{"formula": "Ti2SiGe3(100) surface", "sg": "C2", "case": "d_slab = 8.7 Å", "xc": "DFT-PBE", "surface energy [J/m2]": 1.38}
{"formula": "MgZnO2 (magnesium zinc oxide)", "sg": "P3m1", "case": "(11-20)-oriented surface, d_slab = 8.2 Å", "xc": "DFT-PBEsol", "surface energy [J/m2]": 1.24}
{"formula": "ZrSSe(110) surface", "sg": "Imma", "case": "d_slab = 10.7 Å", "xc": "DFT-PBE", "surface energy [J/m2]": 0.41}
{"formula": "In2GaP3", "sg": "P3m1", "case": "(11-20) surface, 8.1 Å film", "xc": "PBE+D3", "remark": "doubtful: it includes the strain energy of another functional's geometry", "surface energy [J/m2]": 0.79}
{"formula": "zinc-blende InSb", "sg": "F-43m", "case": "(110) surface, 9.3 Å film", "xc": "DFT-PBE", "surface energy [J/m2]": 0.35}
{"formula": "tetragonal GeS2", "sg": "I-42d", "case": "(110) surface, 5.9 Å film", "xc": "PBEsol+D3(BJ)", "remark": "doubtful: it includes the strain energy of another functional's geometry", "surface energy [J/m2]": 0.81}
{"formula": "Ni-Mg compound NiMg", "sg": "Pm-3m", "case": "(110)-oriented surface, d_slab = 12.8 Å", "xc": "DFT-PBE", "remark": "doubtful: it includes the strain energy of another functional's geometry", "surface energy [J/m2]": 1.15}
{"formula": "Ga3AlN2P2(010) surface", "sg": "Cm", "case": "d_slab = 7.0 Å", "xc": "DFT (LDA)", "remark": "doubtful: it includes the strain energy of another functional's geometry", "surface energy [J/m2]": 1.03}
{"formula": "Ge3C", "sg": "P3m1", "case": "(11-20) surface, 7.1 Å film", "xc": "DFT-r2SCAN", "remark": "doubtful: it includes the strain energy of another functional's geometry", "surface energy [J/m2]": 0.45}
{"formula": "Fe", "sg": "Fm-3m", "case": "(110) surface, 12.0 Å film", "xc": "DFT-r2SCAN", "remark": "doubtful: it includes the strain energy of another functional's geometry", "surface energy [J/m2]": 3.41, "measured": "Fe (α (bcc), Im-3m): mean surface energy = 2.2 J/m²"}
{"formula": "γ-TiCu(101) surface", "case": "d_slab = 8.3 Å", "xc": "PET-OMAD-S (machine-learned potential)", "surface energy [J/m2]": 2.32}
{"formula": "Ga2AlAs3 (gallium aluminum arsenide)", "sg": "I-4m2", "case": "(100)-oriented surface, d_slab = 8.1 Å", "xc": "LAK", "remark": "doubtful: it includes the strain energy of another functional's geometry", "surface energy [J/m2]": 0.77}
{"formula": "D019 MgCd3(0001) surface", "case": "d_slab = 5.0 Å", "xc": "DFT (LDA)", "remark": "doubtful: it includes the strain energy of another functional's geometry", "surface energy [J/m2]": 0.67}
{"formula": "K2BrI(110) surface", "sg": "P4/mmm", "case": "d_slab = 11.9 Å", "xc": "WC", "surface energy [J/m2]": 0.16}
{"formula": "AlVC2", "sg": "P63mc", "case": "(10-10) surface, 5.7 Å film", "xc": "DFT-PBEsol", "surface energy [J/m2]": 1.66}
{"formula": "B20 NiSi(001) surface", "sg": "P213", "case": "d_slab = 4.5 Å", "xc": "DFT (LDA)", "remark": "doubtful: it includes the strain energy of another functional's geometry", "surface energy [J/m2]": 1.50}
{"formula": "Pd-Au-Ag-In compound Pd4Au3Ag2In3", "sg": "Imm2", "case": "(010)-oriented surface, d_slab = 18.9 Å", "xc": "DFT-r2SCAN", "remark": "doubtful: it includes the strain energy of another functional's geometry", "surface energy [J/m2]": 1.11}
{"formula": "monoclinic KO3Cl(010) surface", "sg": "P21/m", "case": "d_slab = 8.4 Å", "xc": "DFT-r2SCAN", "surface energy [J/m2]": 0.24}
{"formula": "In4AlAs5", "sg": "Cm", "case": "(010) surface, 4.3 Å film", "xc": "PET-OMat-S (machine-learned potential)", "surface energy [J/m2]": 0.40}
{"formula": "HfSn2", "sg": "P6222", "case": "(0001) surface, 5.1 Å film", "xc": "PET-OMAD-S (machine-learned potential)", "surface energy [J/m2]": 1.15}
{"formula": "Rb4HCl3(110) surface", "sg": "P4/mmm", "case": "d_slab = 16.1 Å", "xc": "DFT-PBEsol", "surface energy [J/m2]": 0.10}
{"formula": "L12 NbCo3", "sg": "Pm-3m", "case": "(111) surface, 8.3 Å film", "xc": "DFT-PBEsol", "surface energy [J/m2]": 3.00}
{"formula": "MgFeF4 (magnesium iron fluoride)", "sg": "Cmmm", "case": "(100)-oriented surface, d_slab = 6.7 Å", "xc": "PET-OMat-S (machine-learned potential)", "surface energy [J/m2]": 0.54}
{"formula": "half-Heusler ScAuSn(110) surface", "case": "d_slab = 11.5 Å", "xc": "LAK", "remark": "doubtful: it includes the strain energy of another functional's geometry", "surface energy [J/m2]": 1.21}